First-principles data

We ran r²SCAN+D3(BJ)-ATM on triclinic BaI4(100) [P-1] (23.0 Å film) (remark: doubtful: it includes the strain energy of another functional's geometry) and found that its E_surf is 0.21 J/m2.
When a 2D sheet of trigonal Re2CoO8 [P-3m1] (2 layers) is calculated with rev-vdW-DF2, the magnetic moment per atom is 0.27 μB/atom.